DFT results

- LiH3Se2O6 (P1), neutral H vacancy (site 2 of 3), 72-atom cell: DD-r2SCANH calculated gap between the highest occupied and lowest unoccupied levels 4.001 eV, net spin magnetic moment per cell 1 μ_B, max. atomic spin moment m$_s$ 0.354 μ_B
- ordered HfS$_{0.25}$Se$_{0.25}$Te$_{1.5}$ (No. 6): HSE06+D3(BJ) (remark: doubtful: the result may have an error that comes from the set-up or the analysis) calculated gap between the highest occupied and lowest unoccupied levels 0.000 eV